Crystal	Space group	Case	Functional	Result
hexagonal CaTaB4	P6/mmm, No. 191	-	DFT (PBEsol)	density 7.18 g cm⁻³; Fermi-level density of states 0.30 per eV per atom
trigonal MoTc2B4C	P3m1, No. 156	-	r2SCAN meta-GGA	heat of formation -0.34 eV atom⁻¹
tetragonal Cs2TaO3F	I4mm, No. 107	-	r2SCAN+rVV10	density 6.78 g cm⁻³; signed distance to the hull of all other phases (positive above) 1 meV per atom; atomization energy per atom 5.66 eV atom⁻¹
rhombohedral Li7Ba2Au	R3m, No. 160	-	r2SCAN meta-GGA	cell volume per atom 29.0 Å3/atom
Lu3Ni2Ir4B3	C2	-	r2SCAN meta-GGA	cell volume per atom 14.4 Å3/atom
PdGeSe	P213	-	r2SCAN meta-GGA	heat of formation -0.41 eV atom⁻¹
BrCl	Cmcm	-	vdW-DF2	magnetic moment per atom 0.00 μ_B/atom
monoclinic Al(SO4)(OH)	C2/c, No. 15	-	a symmetry test for polarity (on r2SCAN+rVV10's structure)	theoretical polarization switching field 0.0 MV/cm
cubic Cs6PtTe2	Fm-3m, No. 225	-	r2SCAN+rVV10	frequency of the most intense infrared-active mode 50 cm⁻¹; integrated molar absorption coefficient of the strongest IR line 260 km/mol per formula unit; volume-normalized sum of all IR mode intensities 1.20 km/mol per Å³; IR intensity ratio I_max/ΣI 53 %; maximum zone-center phonon frequency without the nonanalytic correction 111 cm⁻¹
hexagonal LiSrP	P63/mmc, No. 194	-	perturbation theory for the dielectric response (r2SCAN)	high-frequency dielectric constant ε_∞ used in the polaron model 6.97
orthorhombic TiSnO4	Cmm2, No. 35	temperature: 300	r2SCAN meta-GGA	τ_4ph⁻¹/τ_tot⁻¹ for heat-carrying modes (r2SCAN-BTE, T = 300 K) 10 %; phonon mean free path at 50% cumulative lattice thermal conductivity at room temperature (BTE, r2SCAN) 34.9 nm
monoclinic Pb3SF4	P2/m, No. 10	-	DFT (PBEsol)	heat of formation -1.82 eV atom⁻¹